crystal & symmetry & system & method & result \\
\hline
β-Ga2O3 & C2/m & N on O's site next to N on O's site & HSE06 & pairing energy (($\mathrm{N_{O}}$-$\mathrm{N_{O}}$)$^{3+}$ formed from $\mathrm{N_{O}}^{+}$ + $\mathrm{N_{O}}^{2+}$, positive means attraction) 2.79 eV; pairing energy (($\mathrm{N_{O}}$-$\mathrm{N_{O}}$)$^{2+}$ formed from $\mathrm{N_{O}}^{+}$ + $\mathrm{N_{O}}^{+}$, positive means attraction) 2.47 eV; pairing energy (($\mathrm{N_{O}}$-$\mathrm{N_{O}}$)$^{0}$ formed from $\mathrm{N_{O}}^{0}$ + $\mathrm{N_{O}}^{0}$, positive means attraction) 1.93 eV; pairing energy (($\mathrm{N_{O}}$-$\mathrm{N_{O}}$)$^{2-}$ formed from $\mathrm{N_{O}}^{-}$ + $\mathrm{N_{O}}^{-}$, positive means attraction) -0.45 eV \\
dicobalt boride & Pnma & (210) face, B termination above Co & r2SCAN & specific surface energy 2.32 J m⁻² \\